BEEF-vdW gives Pb4CoCuAg2N2 (I4/mmm) an atomic volume of 21.4 Å³ per atom.